Calculated properties

r2SCAN+rVV10//rev-vdW-DF2 run on CH3C(C)C(C)CH3 adsorbed on Ru(0001) (remark: the same calculation in rev-vdW-DF2 missed its lab check) finished: formation energy (reference species: CH4(g), H2(g)) = 4.72 eV
optB88-vdW//rev-vdW-DF2 run on Mo(110) with adsorbed AlO (remark: the same calculation in rev-vdW-DF2 missed its lab check) finished: reaction energy of formation from solid aluminum, gaseous H2O and gaseous H2 = -2.25 eV